DFT results

Ca2AgCu4As3 (C222), Se substituting for As (4-fold site), 1 in 9 by optPBE-vdW (remark: doubtful: it includes the strain energy of another functional's geometry) -> substitution energy -0.20 eV
K3PdH5 (P4/mbm) by r²SCAN0 -> calculated largest energy gap near the Fermi level 5.088 eV, calculated highest occupied to lowest unoccupied eigenvalue gap 5.088 eV
W2V2S5Te3 (P3m1), neutral v_W center (next to 6 Te), 36-atom simulation cell by rVV10 -> average displacement of first-nearest-neighbor atoms away from the defect site -0.071 Å, largest displacement of a host atom 0.097 Å
Ca4Al3Si (Pmm2), neutral H_i center, 32-atom supercell, elemental reference states by DFT-PBEsol -> formation energy E_f -0.50 eV
BaAuSbTe3 (P2_1/m) by DFT-r2SCAN -> volume per atom 33.8 Å³/atom
La8Ge5As (I-4), neutral V_Ge center (site 2 of 2), 28-atom supercell, elemental reference states by DFT-r2SCAN -> formation energy E_f 3.09 eV
MgIn3Sn2, (010) slab, around 14 Å in thickness, indices relative to the ordered structure's axes, outermost Sn exchanged for Ge by TM (remark: doubtful) -> DOS near EF (about ±0.2 eV) 0.447 states/eV per atom
BaInTaO5(0 1 0) surface (C2/c), 9.7-Å-thick slab by DFT-HSE06 -> calculated direct gap Eg,dir 2.583 eV
ZrNb2MoN4 (P3m1), neutral N_i center, 32-atom simulation cell by DFT-r2SCAN -> largest displacement of a host atom 0.650 Å
CaZn2AlSi (I-4m2), neutral Ca vacancy, 25-atom cell by DFT-r2SCAN -> average displacement of first-nearest-neighbor atoms away from the defect site -0.028 Å, largest displacement of a host atom 0.099 Å
TiMn2S6 (P-3m1), Cl_S center (site 2 of 3), 1/24 substitution by rVV10 -> DOS near EF (about ±0.4 eV) 0.389 states/eV per atom, spin polarisation of the electronic states near the Fermi level -37.93 %, net spin magnetization integrated over the cell 23.01 Bohr magnetons, maximum atom-resolved spin moment 2.850 Bohr magnetons
YTi2Pd9 (P4/mmm) by DFT-PBEsol -> DOS near EF (about ±0.4 eV) 0.343 states/eV per atom
In2Al2P3As(11-20) surface (P3m1), 8.1-Å-thick slab by DFT-r2SCAN -> calculated direct gap Eg,dir 2.188 eV
WMoSi2 (P4mm) by DFT-PBEsol -> B0 245 GPa
In3AlP2Sb2 (Fmm2) by evGW0@r²SCAN -> calculated largest energy gap near the Fermi level 0.509 eV, calculated highest occupied to lowest unoccupied eigenvalue gap 0.509 eV
Ta3AsP2 (P-6m2) by DFT-HSE06 -> DOS near EF (about ±0.2 eV) 0.120 states/eV per atom
RbHS (R3m), Cs_Rb center, 1/12 substitution by DFT-HSE06 (remark: doubtful: it includes the strain energy of another functional's geometry) -> substitution energy -0.01 eV
PaP2 (P4/nmm), Y_Pa center, 1/8 substitution by DFT-PBEsol (remark: doubtful) -> DOS near EF (about ±0.4 eV) 0.602 states/eV per atom
Ti4CrN5 (R-3m) by DFT-r2SCAN -> heat of formation -1.72 eV atom⁻¹
La2CoAlO6(11-20) surface (R-3), 10.7-Å-thick slab by WC -> electron affinity 4.53 eV
PdCu3 (P6_3/mmc), neutral H_i center, 24-site supercell, μ_Pd at the Pd-rich limit by mBEEF (remark: doubtful: it includes the strain energy of another functional's geometry) -> formation energy E_f 0.32 eV
Ru2PtNi(11-20) surface (R3m), 8.0-Å-thick slab by SOGGA -> calculated energy band gap 0.00 eV
Sc5Bi3S (P63/mcm) by r²SCAN+D3(BJ)-ATM -> DOS near EF (about ±0.4 eV) 0.731 states/eV per atom
Sr2ZnO2I2, 2D form by DFT-PBEsol -> electron affinity 3.49 eV